{"formula": "ZrAsP", "sg": "P4/nmm", "xc": "r²SCAN", "unscreened plasma frequency [eV]": 5.03, "root-mean-square Fermi velocity [×10⁵ m/s]": 7.04, "ρ0λ product [×10⁻¹⁶ Ω m²]": 15.3, "ωp,min [eV]": 2.11, "ħω_p (max) [eV]": 5.98, "best-axis ρλ [×10⁻¹⁶ Ω m²]": 11.0}
{"formula": "CaNi2Ga", "sg": "R-3m", "xc": "r²SCAN", "unscreened plasma frequency [eV]": 5.20, "root-mean-square Fermi velocity [×10⁵ m/s]": 5.38, "ρ0λ product [×10⁻¹⁶ Ω m²]": 10.3, "ωp,min [eV]": 2.63, "ħω_p (max) [eV]": 6.09, "best-axis ρλ [×10⁻¹⁶ Ω m²]": 7.64}
{"formula": "Ta2HfP", "sg": "Cmcm, no. 63", "xc": "r²SCAN", "unscreened plasma frequency [eV]": 3.99, "root-mean-square Fermi velocity [×10⁵ m/s]": 5.25, "ρ0λ product [×10⁻¹⁶ Ω m²]": 17.2, "ωp,min [eV]": 3.78, "ħω_p (max) [eV]": 4.23, "best-axis ρλ [×10⁻¹⁶ Ω m²]": 16.7}
{"formula": "La6AuIn2", "sg": "P-62m", "xc": "r²SCAN", "unscreened plasma frequency [eV]": 2.14, "root-mean-square Fermi velocity [×10⁵ m/s]": 2.32, "ρ0λ product [×10⁻¹⁶ Ω m²]": 28.6, "ωp,min [eV]": 1.58, "ħω_p (max) [eV]": 2.95, "best-axis ρλ [×10⁻¹⁶ Ω m²]": 16.9}
{"formula": "BiAg2GeSe4", "sg": "Pmn21, no. 31", "xc": "r²SCAN+rVV10", "unscreened plasma frequency [eV]": 2.30, "root-mean-square Fermi velocity [×10⁵ m/s]": 4.67, "ρ0λ product [×10⁻¹⁶ Ω m²]": 49.1, "ωp,min [eV]": 0.59, "ħω_p (max) [eV]": 3.54, "best-axis ρλ [×10⁻¹⁶ Ω m²]": 22.4}
{"formula": "RuCaAsF", "sg": "P4/nmm, no. 129", "xc": "r²SCAN", "unscreened plasma frequency [eV]": 2.64, "root-mean-square Fermi velocity [×10⁵ m/s]": 4.40, "ρ0λ product [×10⁻¹⁶ Ω m²]": 32.3, "ωp,min [eV]": 0.17, "ħω_p (max) [eV]": 3.23, "best-axis ρλ [×10⁻¹⁶ Ω m²]": 21.6}
{"formula": "Sr2Ir4SnSb3", "sg": "P-4m2", "xc": "r²SCAN", "unscreened plasma frequency [eV]": 3.48, "root-mean-square Fermi velocity [×10⁵ m/s]": 5.19, "ρ0λ product [×10⁻¹⁶ Ω m²]": 22.2, "ωp,min [eV]": 1.87, "ħω_p (max) [eV]": 4.05, "best-axis ρλ [×10⁻¹⁶ Ω m²]": 16.2}
{"formula": "Zn2AuPt3", "sg": "P4/mmm, no. 123", "xc": "r²SCAN", "unscreened plasma frequency [eV]": 7.28, "root-mean-square Fermi velocity [×10⁵ m/s]": 9.99, "ρ0λ product [×10⁻¹⁶ Ω m²]": 9.62, "ωp,min [eV]": 7.19, "ħω_p (max) [eV]": 7.45, "best-axis ρλ [×10⁻¹⁶ Ω m²]": 9.34}
{"formula": "Rh6In2Sn3B2", "sg": "P-62m", "xc": "r²SCAN", "unscreened plasma frequency [eV]": 3.53, "root-mean-square Fermi velocity [×10⁵ m/s]": 5.15, "ρ0λ product [×10⁻¹⁶ Ω m²]": 21.6, "ωp,min [eV]": 3.27, "ħω_p (max) [eV]": 3.99, "best-axis ρλ [×10⁻¹⁶ Ω m²]": 16.7}
{"formula": "Cu3Ta4", "sg": "P6/mmm, no. 191", "xc": "r²SCAN", "unscreened plasma frequency [eV]": 3.94, "root-mean-square Fermi velocity [×10⁵ m/s]": 3.66, "ρ0λ product [×10⁻¹⁶ Ω m²]": 12.8, "ωp,min [eV]": 3.36, "ħω_p (max) [eV]": 4.91, "best-axis ρλ [×10⁻¹⁶ Ω m²]": 9.64}
{"formula": "Cd3AgPd2", "sg": "P4/mmm, no. 123", "xc": "r²SCAN", "unscreened plasma frequency [eV]": 7.31, "root-mean-square Fermi velocity [×10⁵ m/s]": 10.7, "ρ0λ product [×10⁻¹⁶ Ω m²]": 10.8, "ωp,min [eV]": 6.78, "ħω_p (max) [eV]": 8.28, "best-axis ρλ [×10⁻¹⁶ Ω m²]": 9.54}
{"formula": "Zn4Cu2Ba3", "sg": "P-6m2, no. 187", "xc": "r²SCAN", "unscreened plasma frequency [eV]": 3.73, "root-mean-square Fermi velocity [×10⁵ m/s]": 5.17, "ρ0λ product [×10⁻¹⁶ Ω m²]": 20.4, "ωp,min [eV]": 2.84, "ħω_p (max) [eV]": 4.11, "best-axis ρλ [×10⁻¹⁶ Ω m²]": 17.1}
{"formula": "CoMn2Ge", "sg": "P4/mmm, no. 123", "xc": "r²SCAN", "unscreened plasma frequency [eV]": 4.99, "root-mean-square Fermi velocity [×10⁵ m/s]": 6.72, "ρ0λ product [×10⁻¹⁶ Ω m²]": 14.2, "ωp,min [eV]": 4.80, "ħω_p (max) [eV]": 5.34, "best-axis ρλ [×10⁻¹⁶ Ω m²]": 12.4}
{"formula": "AgMnSc2", "sg": "P4/mmm, no. 123", "xc": "r²SCAN", "unscreened plasma frequency [eV]": 4.85, "root-mean-square Fermi velocity [×10⁵ m/s]": 4.53, "ρ0λ product [×10⁻¹⁶ Ω m²]": 10.7, "ωp,min [eV]": 4.63, "ħω_p (max) [eV]": 4.95, "best-axis ρλ [×10⁻¹⁶ Ω m²]": 10.2}
{"formula": "Au3Sr2Sb", "sg": "Fmmm, no. 69", "xc": "r²SCAN", "unscreened plasma frequency [eV]": 3.19, "root-mean-square Fermi velocity [×10⁵ m/s]": 5.45, "ρ0λ product [×10⁻¹⁶ Ω m²]": 32.1, "ωp,min [eV]": 0.89, "ħω_p (max) [eV]": 3.93, "best-axis ρλ [×10⁻¹⁶ Ω m²]": 19.8}
{"formula": "La8AsTe4S3", "sg": "R-3m, no. 166", "xc": "r²SCAN+rVV10", "unscreened plasma frequency [eV]": 2.39, "root-mean-square Fermi velocity [×10⁵ m/s]": 4.20, "ρ0λ product [×10⁻¹⁶ Ω m²]": 39.2, "ωp,min [eV]": 1.61, "ħω_p (max) [eV]": 2.69, "best-axis ρλ [×10⁻¹⁶ Ω m²]": 31.6}
{"formula": "CoTaSi", "sg": "Pnma, no. 62", "xc": "r²SCAN", "unscreened plasma frequency [eV]": 1.48, "root-mean-square Fermi velocity [×10⁵ m/s]": 2.23, "ρ0λ product [×10⁻¹⁶ Ω m²]": 55.0, "ωp,min [eV]": 1.18, "ħω_p (max) [eV]": 1.75, "best-axis ρλ [×10⁻¹⁶ Ω m²]": 41.2}
{"formula": "In4AgRh5", "sg": "P4/mmm, no. 123", "xc": "r²SCAN", "unscreened plasma frequency [eV]": 4.08, "root-mean-square Fermi velocity [×10⁵ m/s]": 5.89, "ρ0λ product [×10⁻¹⁶ Ω m²]": 19.4, "ωp,min [eV]": 3.54, "ħω_p (max) [eV]": 4.32, "best-axis ρλ [×10⁻¹⁶ Ω m²]": 17.0}
{"formula": "RhCrCa2O6", "sg": "P21/c, no. 14", "xc": "r²SCAN+U", "unscreened plasma frequency [eV]": 1.42, "root-mean-square Fermi velocity [×10⁵ m/s]": 1.48, "ρ0λ product [×10⁻¹⁶ Ω m²]": 40.8, "ωp,min [eV]": 1.28, "ħω_p (max) [eV]": 1.53, "best-axis ρλ [×10⁻¹⁶ Ω m²]": 36.6}
{"formula": "YSi", "sg": "Cmcm", "xc": "r²SCAN", "unscreened plasma frequency [eV]": 3.17, "root-mean-square Fermi velocity [×10⁵ m/s]": 3.89, "ρ0λ product [×10⁻¹⁶ Ω m²]": 20.6, "ωp,min [eV]": 2.59, "ħω_p (max) [eV]": 3.45, "best-axis ρλ [×10⁻¹⁶ Ω m²]": 16.8}
{"formula": "ZnAg2Sc3", "sg": "P-3m1, no. 164", "xc": "r²SCAN", "unscreened plasma frequency [eV]": 4.21, "root-mean-square Fermi velocity [×10⁵ m/s]": 4.48, "ρ0λ product [×10⁻¹⁶ Ω m²]": 13.1, "ωp,min [eV]": 3.89, "ħω_p (max) [eV]": 4.36, "best-axis ρλ [×10⁻¹⁶ Ω m²]": 12.3}
{"formula": "Fe6HfP4", "sg": "P-6m2, no. 187", "xc": "r²SCAN", "unscreened plasma frequency [eV]": 0.90, "root-mean-square Fermi velocity [×10⁵ m/s]": 1.54, "ρ0λ product [×10⁻¹⁶ Ω m²]": 97.8, "ωp,min [eV]": 0.87, "ħω_p (max) [eV]": 0.96, "best-axis ρλ [×10⁻¹⁶ Ω m²]": 85.7}
{"formula": "Zn3AuCu2", "sg": "Cmmm, no. 65", "xc": "r²SCAN", "unscreened plasma frequency [eV]": 8.61, "root-mean-square Fermi velocity [×10⁵ m/s]": 12.5, "ρ0λ product [×10⁻¹⁶ Ω m²]": 8.55, "ωp,min [eV]": 8.46, "ħω_p (max) [eV]": 8.79, "best-axis ρλ [×10⁻¹⁶ Ω m²]": 8.25}
{"formula": "SnPd8As2", "sg": "C2/m, no. 12", "xc": "r²SCAN", "unscreened plasma frequency [eV]": 4.29, "root-mean-square Fermi velocity [×10⁵ m/s]": 5.16, "ρ0λ product [×10⁻¹⁶ Ω m²]": 14.6, "ωp,min [eV]": 3.87, "ħω_p (max) [eV]": 4.59, "best-axis ρλ [×10⁻¹⁶ Ω m²]": 13.6}
{"formula": "NiCoZr4As2", "sg": "Pm, no. 6", "xc": "r²SCAN", "unscreened plasma frequency [eV]": 2.15, "root-mean-square Fermi velocity [×10⁵ m/s]": 2.51, "ρ0λ product [×10⁻¹⁶ Ω m²]": 28.6, "ωp,min [eV]": 1.85, "ħω_p (max) [eV]": 2.59, "best-axis ρλ [×10⁻¹⁶ Ω m²]": 21.1}
{"formula": "Mg3La2Ca2", "sg": "Cmmm, no. 65", "xc": "r²SCAN", "unscreened plasma frequency [eV]": 2.02, "root-mean-square Fermi velocity [×10⁵ m/s]": 2.94, "ρ0λ product [×10⁻¹⁶ Ω m²]": 38.6, "ωp,min [eV]": 1.44, "ħω_p (max) [eV]": 2.34, "best-axis ρλ [×10⁻¹⁶ Ω m²]": 30.6}
{"formula": "Cu4ScS4", "sg": "I-42m", "xc": "r²SCAN", "unscreened plasma frequency [eV]": 2.24, "root-mean-square Fermi velocity [×10⁵ m/s]": 2.33, "ρ0λ product [×10⁻¹⁶ Ω m²]": 23.9, "ωp,min [eV]": 2.23, "ħω_p (max) [eV]": 2.25, "best-axis ρλ [×10⁻¹⁶ Ω m²]": 23.4}
{"formula": "BiCu3Se4", "sg": "Pmn21", "xc": "r²SCAN", "unscreened plasma frequency [eV]": 2.18, "root-mean-square Fermi velocity [×10⁵ m/s]": 2.36, "ρ0λ product [×10⁻¹⁶ Ω m²]": 26.4, "ωp,min [eV]": 1.91, "ħω_p (max) [eV]": 2.50, "best-axis ρλ [×10⁻¹⁶ Ω m²]": 20.8}
{"formula": "GaPtNiY", "sg": "P63mc, no. 186", "xc": "r²SCAN", "unscreened plasma frequency [eV]": 4.75, "root-mean-square Fermi velocity [×10⁵ m/s]": 5.05, "ρ0λ product [×10⁻¹⁶ Ω m²]": 12.2, "ωp,min [eV]": 4.13, "ħω_p (max) [eV]": 5.04, "best-axis ρλ [×10⁻¹⁶ Ω m²]": 11.2}
{"formula": "Pd5TlAs", "sg": "P4/mmm", "xc": "r²SCAN", "unscreened plasma frequency [eV]": 3.17, "root-mean-square Fermi velocity [×10⁵ m/s]": 6.51, "ρ0λ product [×10⁻¹⁶ Ω m²]": 34.0, "ωp,min [eV]": 2.99, "ħω_p (max) [eV]": 3.50, "best-axis ρλ [×10⁻¹⁶ Ω m²]": 26.1}
{"formula": "Pt2Ag4Au3", "sg": "P-1", "xc": "r²SCAN", "unscreened plasma frequency [eV]": 6.42, "root-mean-square Fermi velocity [×10⁵ m/s]": 9.41, "ρ0λ product [×10⁻¹⁶ Ω m²]": 11.8, "ωp,min [eV]": 6.19, "ħω_p (max) [eV]": 6.63, "best-axis ρλ [×10⁻¹⁶ Ω m²]": 10.7}
{"formula": "Ti5Ge3N", "sg": "P63/mcm, no. 193", "xc": "r²SCAN", "unscreened plasma frequency [eV]": 2.51, "root-mean-square Fermi velocity [×10⁵ m/s]": 2.59, "ρ0λ product [×10⁻¹⁶ Ω m²]": 21.3, "ωp,min [eV]": 2.20, "ħω_p (max) [eV]": 3.04, "best-axis ρλ [×10⁻¹⁶ Ω m²]": 15.0}